compound & space group & system & functional & result \\
\hline
Cs2ReF6 & #164 & -1.5% (0001) biaxial strain & r2SCAN & volume 18.6 Å³ per atom \\
Ge3Si4C3 & #160 & at 3 GPa & r2SCAN & lattice constant a 3.399 Å; lattice constant c 43.82 Å; density 4.161 g/cm³; mean distance to the nearest neighbour 1.979 Å; shortest distance from Ge to its first shell of neighbours 2.068 Å; longest distance from Ge to its first shell of neighbours 2.396 Å \\
Pd4AgAu2 & #12 & - & PBEsol & energy of formation -0.06 eV per atom \\
BaZnO2 & #152 & - & GLLB-SC & theoretical band gap 4.78 eV \\